Compound & Case & Functional & Remark & Average bond length d$_{av}$ of Al [angstrom] & Minimum first-shell bond length R$_{min}$ of Al [angstrom] & Effective number of neighbours coordinating aluminum & Maximum aluminum offset with respect to its site in the ideal structure [angstrom] & Maximum oxygen offset with respect to its site in the ideal structure [angstrom] \\
\hline
perovskite SrTiO$_3$:Nd,Al (1 Nd_Sr + 1 Al_Ti per 8 f.u.) & one SQS realization, zero-stress geometry, s.g. P1 & r2SCAN+rVV10 & not checked against measurements & 1.927 & 1.920 & 6 & 0.01 & 0.37 \\
perovskite BaTiO$_3$:Y,Al (1 Y_Ba + 1 Al_Ti per 8 f.u.) & one SQS supercell relaxed to zero stress, Cm symmetry & r2SCAN+rVV10 & not checked against measurements & 1.974 & 1.956 & 5.9 & 0.09 & 0.16 \\